Simulation summary

With HSE06 + SOC, we obtain for the GaAsSb (75% Sb)/InAs heterojunction, (110) orientation, at the in-plane lattice constant of InP a band offset CBM(second layer) − CBM(first layer) of -0.732 eV, a band offset VBM(first layer) − VBM(second layer) of 0.438 eV, a calculated energy gap of the first layer of 0.669 eV and a calculated energy gap of the second layer of 0.375 eV.
Calculations on the Zn0.5Cd0.25Mg0.25S0.6875Se0.3125/Zn0.875Mg0.125S0.125Se0.875 heterojunction, (001) orientation, at the in-plane lattice constant of ZnSe with HSE06 + SOC yield a band offset CBM(second layer) − CBM(first layer) of 0.111 eV, a band offset VBM(first layer) − VBM(second layer) of -0.393 eV, a calculated energy gap of the first layer of 2.780 eV and a calculated energy gap of the second layer of 2.498 eV.
Calculations on the AlGaSb (62.5% Al)/InAs heterojunction, (001) orientation, at the in-plane lattice constant of Al0.625Ga0.375Sb with HSE06 + SOC yield a band offset CBM(second layer) − CBM(first layer) of -1.391 eV, a band offset VBM(first layer) − VBM(second layer) of 0.290 eV, a calculated energy gap of the first layer of 1.310 eV and a calculated energy gap of the second layer of 0.209 eV.
With a dielectric-dependent hybrid + SOC, we obtain for the YSc0.5In0.5O3/SrTiO3 heterojunction, (001) orientation, at the in-plane lattice constant of SrTiO3 (remark: this method failed a lab check: barrier for electrons) a band offset CBM(second layer) − CBM(first layer) of -2.714 eV.
With HSE06 + SOC, we obtain for the ZnSeTe (31.25% Te)/In0.3125Al0.3125Ga0.375As0.3125P0.25Sb0.4375 heterojunction, (110) orientation, at the in-plane lattice constant of InP (remark: this method failed a lab check: barrier for electrons) a band offset CBM(second layer) − CBM(first layer) of 0.131 eV.
Calculations on the GaSb/In0.6875Ga0.3125As0.4375Sb0.5625 heterojunction, (001) orientation, at the in-plane lattice constant of GaSb with HSE06 + SOC yield a band offset CBM(second layer) − CBM(first layer) of -0.573 eV, a band offset VBM(first layer) − VBM(second layer) of 0.117 eV, a calculated energy gap of the first layer of 0.589 eV and a calculated energy gap of the second layer of 0.133 eV.
With HSE06 + SOC, we obtain for In0.375Al0.625As0.3125Sb0.6875/Al0.8125Ga0.1875Sb on GaSb(001) a band offset CBM(second layer) − CBM(first layer) of 0.205 eV, a band offset VBM(first layer) − VBM(second layer) of -0.053 eV, a calculated energy gap of the first layer of 1.219 eV and a calculated energy gap of the second layer of 1.371 eV.
Calculations on Al0.125Ga0.875As0.25P0.75/GaP on GaP(001) with HSE06 + SOC yield a band offset CBM(second layer) − CBM(first layer) of 0.071 eV, a band offset VBM(first layer) − VBM(second layer) of 0.143 eV, a calculated energy gap of the first layer of 2.004 eV and a calculated energy gap of the second layer of 2.218 eV.
Calculations on the Al0.9375Ga0.0625P0.8125Sb0.1875/Hg0.125Zn0.875S0.875Te0.125 heterojunction, (110) orientation, at the in-plane lattice constant of GaAs with HSE06 + SOC (remark: this method failed a lab check: barrier for electrons) yield a band offset CBM(second layer) − CBM(first layer) of -0.228 eV.
Calculations on the KTa0.75Nb0.25O3/NaNbO3 heterojunction, (001) orientation, at the in-plane lattice constant of SrTiO3 with a dielectric-dependent hybrid + SOC (remark: this method failed a lab check: barrier for electrons) yield a band offset CBM(second layer) − CBM(first layer) of -0.007 eV.
With a dielectric-dependent hybrid + SOC, we obtain for the β-(Al0.375Ga0.625)2O3/β-(Al0.75Ga0.25)2O3 heterojunction, (010) orientation, at the in-plane lattice constant of β-(Al0.75Ga0.25)2O3 a band offset CBM(second layer) − CBM(first layer) of 0.759 eV, a calculated energy gap of the first layer of 6.154 eV and a calculated energy gap of the second layer of 7.064 eV.
With HSE06 + SOC, we obtain for the Ge/SiGe (56.25% Ge) heterojunction, (001) orientation, at the in-plane lattice constant of Ge a band offset CBM(second layer) − CBM(first layer) of -0.274 eV, a band offset VBM(first layer) − VBM(second layer) of 0.258 eV, a calculated energy gap of the first layer of 0.716 eV and a calculated energy gap of the second layer of 0.699 eV.
Calculations on the ZnCdSe (37.5% Zn)/CdSSe (43.75% Se) heterojunction, (001) orientation, at the in-plane lattice constant of InP with HSE06 + SOC yield a band offset CBM(second layer) − CBM(first layer) of -0.179 eV, a band offset VBM(first layer) − VBM(second layer) of 0.258 eV, a calculated energy gap of the first layer of 1.618 eV and a calculated energy gap of the second layer of 1.697 eV.
Calculations on the ZnCdSe (31.25% Zn)/GaPSb (81.25% Sb) heterojunction, (110) orientation, at the in-plane lattice constant of InAs with HSE06 + SOC (remark: this method failed a lab check: barrier for electrons) yield a band offset CBM(second layer) − CBM(first layer) of 0.394 eV.
With HSE06 + SOC, we obtain for GaAs0.8125Sb0.1875/GaAs0.5Sb0.5 on In0.375Ga0.625As(001) a band offset CBM(second layer) − CBM(first layer) of 0.239 eV, a band offset VBM(first layer) − VBM(second layer) of -0.210 eV, a calculated energy gap of the first layer of 0.764 eV and a calculated energy gap of the second layer of 0.793 eV.
With HSE06 + SOC, we obtain for the Zn0.75Cd0.25Se0.6875Te0.3125/MgSSe (62.5% Se) heterojunction, (110) orientation, at the in-plane lattice constant of InP a band offset CBM(second layer) − CBM(first layer) of 0.592 eV, a band offset VBM(first layer) − VBM(second layer) of 1.442 eV, a calculated energy gap of the first layer of 1.607 eV and a calculated energy gap of the second layer of 3.640 eV.
With HSE06 + SOC, we obtain for the InAsP (62.5% P)/InGaAs (62.5% In) heterojunction, (001) orientation, at the in-plane lattice constant of InP a band offset CBM(second layer) − CBM(first layer) of -0.197 eV, a band offset VBM(first layer) − VBM(second layer) of -0.223 eV, a calculated energy gap of the first layer of 0.956 eV and a calculated energy gap of the second layer of 0.536 eV.
Calculations on the GaAsSb (75% Sb)/InGaAs (75% In) heterojunction, (001) orientation, at the in-plane lattice constant of InP with HSE06 + SOC yield a band offset CBM(second layer) − CBM(first layer) of -0.734 eV, a band offset VBM(first layer) − VBM(second layer) of 0.548 eV, a calculated energy gap of the first layer of 0.634 eV and a calculated energy gap of the second layer of 0.448 eV.
Calculations on GaAs0.25Sb0.75/In0.875Al0.125As0.875P0.125 on InAs0.625P0.375(001) with HSE06 + SOC yield a band offset CBM(second layer) − CBM(first layer) of -0.449 eV, a band offset VBM(first layer) − VBM(second layer) of 0.593 eV, a calculated energy gap of the first layer of 0.539 eV and a calculated energy gap of the second layer of 0.683 eV.
With HSE06 + SOC, we obtain for the InAs/In0.125Al0.4375Ga0.4375Sb heterojunction, (001) orientation, at the in-plane lattice constant of Al0.125Ga0.875Sb a band offset CBM(second layer) − CBM(first layer) of 1.288 eV, a band offset VBM(first layer) − VBM(second layer) of -0.462 eV, a calculated energy gap of the first layer of 0.251 eV and a calculated energy gap of the second layer of 1.077 eV.
With HSE06 + SOC, we obtain for the Al0.25Ga0.75As0.75P0.25/GaAsP (25% P) heterojunction, (001) orientation, at the in-plane lattice constant of Al0.9375Ga0.0625As a band offset CBM(second layer) − CBM(first layer) of -0.154 eV, a band offset VBM(first layer) − VBM(second layer) of -0.149 eV, a calculated energy gap of the first layer of 1.771 eV and a calculated energy gap of the second layer of 1.468 eV.
With HSE06 + SOC, we obtain for the GaP/In0.1875Al0.4375Ga0.375P heterojunction, (001) orientation, at the in-plane lattice constant of GaP a band offset CBM(second layer) − CBM(first layer) of -0.300 eV, a band offset VBM(first layer) − VBM(second layer) of 0.161 eV, a calculated energy gap of the first layer of 2.218 eV and a calculated energy gap of the second layer of 2.079 eV.
Calculations on the β-Al0.5In0.25Ga1.25O3/β-AlGaO3 heterojunction, (010) orientation, at the in-plane lattice constant of β-Ga2O3 with a dielectric-dependent hybrid + SOC yield a band offset CBM(second layer) − CBM(first layer) of 0.854 eV, a calculated energy gap of the first layer of 5.172 eV and a calculated energy gap of the second layer of 6.116 eV.
Calculations on In0.25Ga0.75Sb/In0.1875Ga0.8125As0.4375Sb0.5625 on InAs(001) with HSE06 + SOC yield a band offset CBM(second layer) − CBM(first layer) of -0.343 eV, a band offset VBM(first layer) − VBM(second layer) of 0.223 eV, a calculated energy gap of the first layer of 0.411 eV and a calculated energy gap of the second layer of 0.291 eV.
Calculations on the AlGaAs (43.75% Al)/AlAsP (31.25% P) heterojunction, (001) orientation, at the in-plane lattice constant of GaAs with HSE06 + SOC yield a band offset CBM(second layer) − CBM(first layer) of -0.424 eV, a band offset VBM(first layer) − VBM(second layer) of 0.438 eV, a calculated energy gap of the first layer of 1.916 eV and a calculated energy gap of the second layer of 1.930 eV.
With HSE06 + SOC, we obtain for AlAs0.375P0.625/In0.5Al0.5P on GaAs(001) a band offset CBM(second layer) − CBM(first layer) of 0.290 eV, a band offset VBM(first layer) − VBM(second layer) of 0.014 eV, a calculated energy gap of the first layer of 1.895 eV and a calculated energy gap of the second layer of 2.199 eV.
With a dielectric-dependent hybrid + SOC, we obtain for β-Al0.5Ga1.5O3/β-Al1.5In0.25Ga0.25O3 on β-Ga2O3(−201) a band offset CBM(second layer) − CBM(first layer) of 0.685 eV, a calculated energy gap of the first layer of 5.409 eV and a calculated energy gap of the second layer of 6.254 eV.
With a dielectric-dependent hybrid + SOC, we obtain for the NaNbO3/PbGeO3 heterojunction, (001) orientation, at the in-plane lattice constant of PbGeO3 (remark: this method failed a lab check: barrier for electrons) a band offset CBM(second layer) − CBM(first layer) of -1.712 eV.
Calculations on the InAlP (68.75% In)/AlGaAs (12.5% Al) heterojunction, (001) orientation, at the in-plane lattice constant of In0.875Ga0.125P with HSE06 + SOC yield a band offset CBM(second layer) − CBM(first layer) of -0.374 eV, a band offset VBM(first layer) − VBM(second layer) of -0.600 eV, a calculated energy gap of the first layer of 1.954 eV and a calculated energy gap of the second layer of 0.980 eV.
With a dielectric-dependent hybrid + SOC, we obtain for the SrSnO3/PbTiO3 heterojunction, (001) orientation, at the in-plane lattice constant of PbTiO3 (remark: this method failed a lab check: barrier for electrons) a band offset CBM(second layer) − CBM(first layer) of -0.307 eV.
Calculations on InAs/Al0.5Ga0.5Sb on GaSb(001) with HSE06 + SOC yield a band offset CBM(second layer) − CBM(first layer) of 1.295 eV, a band offset VBM(first layer) − VBM(second layer) of -0.373 eV, a calculated energy gap of the first layer of 0.263 eV and a calculated energy gap of the second layer of 1.184 eV.
With a dielectric-dependent hybrid + SOC, we obtain for the PbHfO3/PbZr0.25Ti0.75O3 heterojunction, (001) orientation, at the in-plane lattice constant of KNbO3 (remark: this method failed a lab check: barrier for electrons) a band offset CBM(second layer) − CBM(first layer) of -0.405 eV.